Simulation summary

According to HSE06 + SOC, alpha-diarsenic triselenide has a relaxation-time-normalized electrical conductivity of the undoped crystal along its most conductive axis at 900 K of 9.5e-05 ×10¹⁸ per Ω m s, an electrical conductivity divided by relaxation time (undoped, second-best conducting axis, 900 K) of 6.3e-05 ×10¹⁸ per Ω m s and a smallest principal value of intrinsic σ/τ at 900 K of 3.7e-05 ×10¹⁸ per Ω m s.

According to r²SCAN+rVV10, Ba6TeSe3S2 [C2/m] (remark: without LO-TO splitting) has an ω_max(Γ) of 187 cm^-1.

According to r²SCAN+U+rVV10, Mn5O9F [P1] (at 600 K) has a median speed of heat-carrying phonons along the highest-κ direction of 4.0 km s⁻¹ and a τ_median of heat carriers along the axis of largest κ of 5.1 ps.

At the r²SCAN+rVV10 level, MgCdSn2As4 [I-4] shows an E above hull of 0.0 meV atom⁻¹, a cohesive energy (E_coh) of 3.08 eV atom⁻¹, a density of 5.06 g/cc and a ΔE_f with SOC of -0.290 eV atom⁻¹.

According to r²SCAN+U, ZnMnO2 [I-42d] (at 300 K) has a lattice thermal conductivity κ_L of an individual 100 nm crystallite along the a axis of 14 W/(m K), a b-axis lattice thermal conductivity of a single 100 nm grain of 14 W/(m K) and a lattice thermal conductivity along the c axis within a single 100 nm grain of 13 W/(m K).

At the r²SCAN+U and HSE06 level, YWO4 [Cmmm] shows an optical dielectric constant of 4.47, an ionic dielectric constant of 40.7, an optical refractive index of 2.11, a birefringence δ of 0.283, a sub-bandgap reflectance of 0.128 and a high-frequency polarizability α_∞ of 10.0 Å³ per formula unit.

At the r²SCAN + SOC level, mobile holes (h⁺) in CaBi2O4 [C2/c] (remark: The holes are so heavy that they may hop rather than move in bands, which the calculation assumes) shows a thermoelectric power (TEP) at 300 K with doping of 1e+18 per cubic centimetre of 684 uV/K, a thermoelectric power (TEP) at 300 K with doping of 1e+19 per cubic centimetre of 486 uV/K, a thermoelectric power (TEP) at 300 K with doping of 1e+20 per cubic centimetre of 290 uV/K and a thermoelectric power (TEP) at 300 K with doping of 1e+21 per cubic centimetre of 104 uV/K.

According to r²SCAN, ScAlCO [P63mc] has a phonon free energy F_ph(50 K) of 79 meV atom⁻¹, a phonon free energy F_ph(100 K) of 78 meV atom⁻¹, a phonon free energy F_ph(200 K) of 73 meV atom⁻¹, a phonon free energy F_ph(298 K) of 62 meV atom⁻¹, a phonon free energy F_ph(600 K) of -5 meV atom⁻¹ and a phonon free energy F_ph(1000 K) of -149 meV atom⁻¹.